Computed values

When the reaction Ga(CH3)2* + H* → GaCH3* + CH4(g) (elimination from an adsorbed fragment; the group's CH3 leaves with the other site's H, and its Ga atom bonds to that site) at two bonded surface atoms (Si-Ga(CH3)2 and Si-H) on otherwise H-passivated Si(110) surface (simulation box cross-sectional area: 1.25 nm2) is calculated with transition-state theory on r²SCAN+rVV10 (remark: not checked against measurements), the log10 of the rate constant of crossing the barrier in s⁻¹ (400 °C) is -1.8, the log10 of the rate constant of crossing the barrier in s⁻¹ (600 °C) is 1.6, the log10 of the rate constant of crossing the barrier in s⁻¹ (800 °C) is 3.8 and the log10 of the rate constant of crossing the barrier in s⁻¹ (1000 °C) is 5.2.
We ran r2SCAN on a Ga atom (bonded to 4 O; 3.59 Å from the defect) at an O vacancy holding one H (charge +1; as H on metal; the missing O was bonded to 1 In and 2 Ga; nearest metals Ga at 1.7 Å, In at 2.2 Å, Ga at 2.8 Å, Ga at 3.0 Å and Ga at 3.3 Å) in amorphous InGaO_x (In/Ga = 1/5) (remark: not checked against measurements; a learned potential made the glass; includes a lasting rearrangement of the glass; without the cell's charged background, about 0.2 eV higher per unit of positive charge; with the core hole its sign may differ) and found that its initial-state Ga 1s binding-energy shift (relative to its element's mean in the defect-free film) is 0.05 eV and its initial-state Ga 1s binding-energy shift (relative to the same atom without the defect) is 0.07 eV.
When acid hydrolysis of the Si–O bond in the SiO2 cluster model Si(OSiH3)(OH)2-OSiH3 by aqueous H3O⁺ (1 further explicit water, etchant at 1 mol/L, associative path) is calculated with DLPNO-CCSD(T)/CBS//B3LYP-D4 plus ωB97M-V/SMD solvation (remark: this method missed its lab check; with so few waters the separated reactants lie too high, so the etchant seems too reactive), the Gibbs energy of the reactant complex relative to the separated reactants (25 °C) is 25.0 kJ/mol, the Gibbs energy of the intermediate relative to the separated reactants (adduct, 25 °C) is 77.5 kJ/mol, the Gibbs energy of the second transition state relative to the separated reactants (Si-O breaks and H transfer, 25 °C) is 83.4 kJ/mol and the Gibbs energy of the product complex relative to the separated reactants (25 °C) is 51.2 kJ/mol.
We ran PBEsol at r²SCAN's lattice on a sulfur–hydrogen defect pair (S_N–H_i) in BN (boron nitride) [#216] (charge 0, C3v symmetry, local vibrational mode: the 2nd highest of 2, a bend or wag of H across its bond to B, 2-fold degenerate) and found that its harmonic wavenumber is 1865 cm-1.